A substitutional Se dopant (SeSi) in Si (charge +1, spin 1/2, about Td symmetry, nucleus: Si with 4 Si at 2.36 Å, 5.92 Å from the atom with the most spin, mean of 24 alike) was studied in PBEsol on HSE06 geometries (remark: the isotropic part lacks core polarization), where its Fermi-contact hyperfine coupling a for silicon-29 equals -3.31 MHz and its anisotropic part b of the silicon-29 hyperfine interaction (where A∥ = a + 2b) equals -0.07 MHz.